DFT results

Within DFT-r2SCAN, an O atom (bonded to 1 In and 2 Ga; 3.27 Å from the defect) at an O vacancy (charge 0; the missing O was bonded to 1 In, 1 Ga and 2 Zn; nearest metals Ga at 1.6 Å, In at 1.7 Å, Zn at 2.4 Å, Zn at 2.5 Å and Zn at 3.5 Å) in a-InGaZnO (In:Ga:Zn = 4:1:1) (remark: such values missed their lab check; a learned potential made the glass) is found to have a C_Q(¹⁷O) of 5.18 MHz and an asymmetry η_Q of the quadrupole coupling tensor of 0.24.

the gas-phase dissociative ionization e⁻ + MoCl2(CO) → MoCl(CO) + Cl⁺ + 2 e⁻ was studied in CCSD(T)//ωB97X-D3(BJ) (remark: not checked against measurements; a ground state's spin is unsure), where its thermodynamic energy threshold E_thr at 0 K equals 16.38 eV.

RuO4 adsorbed on a full inhibitor layer of 1,3-dimethylimidazol-2-ylidene (bound by IMe + H* → C5H9N2*; 0.7 per nm²) on amorphous SiO₂ surface with an OH density of 4.1 nm⁻² (simulation cell cross-section 1.45 nm²) was studied in transition-state theory on HSE06-D3(BJ)//r²SCAN+rVV10 (remark: not checked against measurements; one patch of a glass that a learned potential made; the slab has a lower form; with estimated vibrations), where its E_a(molecular desorption, 250 °C) in the Arrhenius rate law equals 0.51 eV, its log10 of the first-order rate constant for molecular desorption in s⁻¹ at 150 °C equals 9.3, its log10 of the first-order rate constant for molecular desorption in s⁻¹ at 250 °C equals 10.5 and its log10 of the first-order rate constant for molecular desorption in s⁻¹ at 350 °C equals 11.3.

Within DFT-HSE06, Ge on Si's site in β-MoSi2 [P6222] (with the pure elements as reservoirs) (remark: an unsure finite-size correction; not checked against measurements) is found to have a formation energy (E_F = E_g/2) of 0.70 eV, a preferred defect charge q with the electron chemical potential at mid-gap of 0.00 e and a formation energy in the 0 charge state with the Fermi level at the valence band maximum of 0.70 eV.

Within rev-vdW-DF2, Rh(CH3C(O)CHC(CH2)O)(acac)2 adsorbed on Si-terminated MnP-type RhSi(011) (axes b < a < c) (acac: acetylacetonate) is found to have a closest Rh(ads)–Si(surf) contact of 2.40 Å, a closest C(ads)–Si(surf) contact of 1.97 Å, a closest O(ads)–Si(surf) contact of 1.72 Å, a longest carbon-carbon bond length in the adsorbate of 1.51 Å, a maximum Rh-O bond length within the adsorbate of 2.07 Å and a maximum C-O bond length within the adsorbate of 1.35 Å.

Within HSE06 ΔSCF on r²SCAN geometries, an In atom (neighbours O at 2.09, 2.16, 2.16, 2.18, 2.18 and 2.52 Å; nearest metal Ga at 3.06 Å) in InGaZnO₄ (amorphous, low density, 5.53 g/cm³) (no defects, quench #6) (remark: not checked against measurements; a learned potential made the glass) is found to have an In 3d core-level binding energy shift relative to the In average in the defect-free film of -0.05 eV.

Within PBE0-D3(BJ), the gas-phase reaction WF6 + H2 → WHF5 + HF is found to have a modulus of the imaginary harmonic frequency of the transition structure of 824 cm-1, a r_TS(H-H, breaking) of 1.004 Å, a R_TS(W-F) for bond breaking of 2.140 Å, a d_TS(F-H), forming bond of 1.150 Å and a d_TS(W-H), forming bond of 1.871 Å.

Within r²SCAN-D4//ωB97X-D3(BJ), dissociative electron capture by TiCl₃(NCO) in the gas phase giving TiCl₃ + NCO⁻ (remark: not checked against measurements) is found to have a thermodynamic energy threshold E_thr at 0 K of 0.87 eV.